Simulation summary

## (100) silicon substrate, originally bare with buckled dimers in a p(2×2) pattern, that has taken up 3.4 × 10¹⁴ HCl/cm², recoil ejection of Cl from the surface, T = 0 K, cell area A = 1.18 nm², E_recoil = 5.032 eV, outward and ⊥ surface, outermost Cl bound to 1 surface Si, single trajectory
r2SCAN molecular dynamics results
height of the Cl atom above its initial position at 10.18 fs: 0.51 Å
height of the Cl atom above its initial position at 22.54 fs: 1.04 Å
height of the Cl atom above its initial position at 37.94 fs: 1.57 Å
height of the Cl atom above its initial position at 55.54 fs: 2.02 Å
height of the Cl atom above its initial position at 79.74 fs: 2.52 Å
height of the Cl atom above its initial position at 108.34 fs: 3.00 Å